DFT results

Task: estimate the HSE06 result for Nb2Mo8CuPtAl4 in Cm.
Answer: calculated band gap 0.0 eV

Task: estimate the HSE06 result for cubic NbMo<sub>3</sub> in Fm-3m, No. 225.
Answer: calculated band gap 0.0 eV

Q: What does HSE06 give for Al2InAs3 in Cmc21?
A: The calculated band gap is 2.0 eV.

Q: What does HSE06+D3(BJ) give for a 2D sheet of monoclinic IrSnS<sub>4</sub> in C2/m, No. 12 (1 layer thick)?
A: The calculated band gap is 0.0 eV.

Task: estimate the rVV10 result for a 2D sheet of rhombohedral CrS<sub>2</sub> in R3m, No. 160 (2-layer-thick film).
Answer: calculated band gap 0.5 eV

Q: What does HISS give for the (11-20) surface of trigonal Sc<sub>3</sub>HfC<sub>2</sub>S<sub>2</sub> in P3m1, No. 156 (5.1 Å slab)?
A: The calculated band gap is 0.0 eV.

Task: estimate the HSE06+D3 result for a 2D sheet of rhombohedral TeSe<sub>2</sub> in R-3m, No. 166 (5-layer-thick film).
Answer: calculated band gap 0.6 eV

Task: estimate the mTASK result for tetragonal SrPd<sub>4</sub>Si<sub>2</sub> in P4<sub>2</sub>/mnm, No. 136.
Answer: calculated band gap 0.0 eV

Q: What does N12-SX give for orthorhombic MgZnTe<sub>2</sub> in Pnma, No. 62?
A: The calculated band gap is 2.6 eV.

Q: What does HSE06 give for monoclinic GaB<sub>2</sub>As<sub>3</sub> in Cm, No. 8?
A: The calculated band gap is 1.2 eV.

Q: What does HSE06 give for the (11-20) surface of trigonal CaY<sub>2</sub>Te<sub>3</sub> in P-3m1, No. 164 (6.5 Å slab)?
A: The calculated band gap is 0.0 eV.

Task: estimate the HSE06 result for CrCdO6I in P312 (remark: not the ground state).
Answer: calculated band gap 2.7 eV

Task: estimate the HSE06 result for the (100) surface of monoclinic CoPd<sub>2</sub> in C2/m, No. 12 (9.7 Å slab).
Answer: calculated band gap 0.0 eV

Q: What does HISS give for hexagonal ScCuIn in P-62m, No. 189?
A: The calculated band gap is 0.0 eV.

Task: estimate the r2SCAN result for the (10-10) surface of hexagonal Nb<sub>6</sub>FeAs<sub>2</sub> in P-62m, No. 189 (6.1 Å slab).
Answer: calculated band gap 0.0 eV

Q: What does HSE06 give for tetragonal Mg<sub>2</sub>HgZnSe<sub>4</sub> in I-42m, No. 121?
A: The calculated band gap is 2.2 eV.

Task: estimate the HSE06 result for a film, in (110) orientation, of Zr<sub>3</sub>NbPd<sub>2</sub> (approximately 10 Å thick, {110} in cubic notation).
Answer: calculated band gap 0.0 eV

Q: What does HSEsol give for the (11-20) surface of LaNi2Ga in R-3m (12.4 Å film)?
A: The calculated band gap is 0.0 eV.

Q: What does HSE06 give for the (100) surface of tetragonal AgZnVO<sub>4</sub> in I-4, No. 82 (12.6 Å slab)?
A: The calculated band gap is 3.8 eV.

Q: What does HSE06 give for a 2D sheet of monoclinic Pb<sub>4</sub>O<sub>2</sub>SBr<sub>2</sub> in C2/m, No. 12 (1 layer thick)?
A: The calculated band gap is 2.5 eV.

Q: What does PBEsol give for the (11-20) surface of rhombohedral PrAlO<sub>3</sub> in R-3c, No. 167 (5.3 Å slab) (remark: doubtful: the gap is so narrow that the bands may be crossed or inverted)?
A: The calculated band gap is 0.0 eV.

Q: What does PBEsol give for the (010) surface of Cr2Pd6Ni in Fmmm (11.1 Å film) (remark: not the ground state)?
A: The calculated band gap is 0.0 eV.

Task: estimate the r2SCAN result for HfTaSi2C4 in P3m1.
Answer: calculated band gap 0.0 eV

Task: estimate the evGW@r²SCAN result for monoclinic NaLi<sub>3</sub>Mn<sub>2</sub>Br<sub>4</sub>Cl<sub>4</sub> in Pm, No. 6.
Answer: calculated band gap 6.6 eV

Task: estimate the HSE06 result for the (100) surface of monoclinic YHf<sub>2</sub>Zr<sub>3</sub>N<sub>6</sub> in C2/m, No. 12 (6.9 Å slab).
Answer: calculated band gap 0.0 eV

Task: estimate the vdW-DF-C09 result for the (10-10) surface of La3CoAl3Sn2 in P-62m (12.8 Å film).
Answer: calculated band gap 0.0 eV

Task: estimate the HSEsol result for the (001) surface of La3PAs2 in Immm (19.3 Å film).
Answer: calculated band gap 0.0 eV

Q: What does PBEsol give for a film, in (001) orientation, of TiSe<sub>2</sub> (around 8 angstroms thick, outermost selenium swapped out for sulfur)?
A: The calculated band gap is 0.0 eV.

Task: estimate the HSEsol+SOC result for the (100) surface of CdGeO<sub>3</sub> perovskite (10.6 Å slab).
Answer: calculated band gap 2.7 eV

Task: estimate the HSE06 result for monoclinic GaI<sub>2</sub> in C2, No. 5.
Answer: calculated band gap 3.5 eV

Task: estimate the r²SCAN+D3(BJ) result for a 2D sheet of kermesite (Sb<sub>2</sub>OS<sub>2</sub>) (1 layer thick).
Answer: calculated band gap 2.2 eV

Q: What does LDA give for the (001) surface of tetragonal YCu<sub>4</sub> in I4/mmm, No. 139 (8.9 Å slab)?
A: The calculated band gap is 0.0 eV.